Calculations on Ba2MnO5C (Pc) with r²SCAN yield a max. atomic moment of 3.95 Bohr magnetons, a magnetization of 0.00 T and an E(lowest non-FM order) − E(FM) of -71 meV per magnetic atom.

With GGA-PBE, we obtain for Tl3CrCl5 (I4/mcm) a max. atomic moment of 3.18 Bohr magnetons, a magnetization of 0.00 T and an E(lowest non-FM order) − E(FM) of -2 meV per magnetic atom.

With r2SCAN+U, we obtain for WCr3O5N (P1) a max. atomic moment of 2.44 Bohr magnetons, a magnetization of 0.00 T and an E(lowest non-FM order) − E(FM) of -46 meV per magnetic atom.

Calculations on LiEu2MgH6 (P4/mmm) with r²SCAN yield a max. atomic moment of 6.85 Bohr magnetons, a magnetization of 1.55 T, an absolute spin polarisation at the Fermi level of 78 % and an E(lowest non-FM order) − E(FM) of 45 meV per magnetic atom.

With GGA-PBE, we obtain for Pt5RhCr2 (I4/mmm) a max. atomic moment of 2.62 Bohr magnetons, a magnetization of 0.47 T, an absolute spin polarisation at the Fermi level of 50 % and an E(lowest non-FM order) − E(FM) of 20 meV per magnetic atom.

With r²SCAN, we obtain for GaCo2Mn4Si (C2) a max. atomic moment of 3.41 Bohr magnetons, a magnetization of 1.89 T, an absolute spin polarisation at the Fermi level of 6 % and an E(lowest non-FM order) − E(FM) of 60 meV per magnetic atom.

With r²SCAN, we obtain for Mn2OCl2 (Fdd2) a max. atomic moment of 3.98 Bohr magnetons, a magnetization of 0.00 T and an E(lowest non-FM order) − E(FM) of -104.5 meV per magnetic atom.

Calculations on Eu2GeS4 (P2_1/m) with r2SCAN+rVV10 (remark: the magnetic order is undecided) yield a max. atomic moment of 6.83 Bohr magnetons, a magnetization of 0.96 T and an E(lowest non-FM order) − E(FM) of 1 meV per magnetic atom.

Calculations on CrK2Se2 (Ibam) with r2SCAN+rVV10 yield a max. atomic moment of 3.30 Bohr magnetons, a magnetization of 0.00 T and an E(lowest non-FM order) − E(FM) of -53 meV per magnetic atom.

With r2SCAN+rVV10, we obtain for WGdO3N (P1) a max. atomic moment of 6.87 Bohr magnetons, a magnetization of 0.00 T and an E(lowest non-FM order) − E(FM) of -1 meV per magnetic atom.

Calculations on BaSr3Nb2Mo2O12 (P4/n) with r²SCAN yield a max. atomic moment of 1.35 Bohr magnetons, a magnetization of 0.00 T, an absolute spin polarisation at the Fermi level of 0.0 % and an E(lowest non-FM order) − E(FM) of -178 meV per magnetic atom.

Calculations on (H3O)CoBr3 (R3c) with r²SCAN yield a max. atomic moment of 2.54 Bohr magnetons, a magnetization of 0.00 T and an E(lowest non-FM order) − E(FM) of -96 meV per magnetic atom.

Calculations on CeNi3In2 (P6/mmm) with GGA-PBE yield a max. atomic moment of 1.04 Bohr magnetons, a magnetization of 0.04 T, an absolute spin polarisation at the Fermi level of 24 % and an E(lowest non-FM order) − E(FM) of 0.0 meV per magnetic atom.

Calculations on IrMnGe (P6_3/mmc) with r²SCAN yield a max. atomic moment of 3.88 Bohr magnetons, a magnetization of 0.00 T, an absolute spin polarisation at the Fermi level of 0.0 % and an E(lowest non-FM order) − E(FM) of -13.6 meV per magnetic atom.

Calculations on Co8Fe4Y (I4/mmm) with r²SCAN yield a max. atomic moment of 2.93 Bohr magnetons, a magnetization of 1.77 T, an absolute spin polarisation at the Fermi level of 68 % and an E(lowest non-FM order) − E(FM) of 199 meV per magnetic atom.

Calculations on Rb2NaOsO6 (Fmm2) with r2SCANh yield a max. atomic moment of 0.83 Bohr magnetons, a magnetization of 0.00 T and an E(lowest non-FM order) − E(FM) of 0.0 meV per magnetic atom.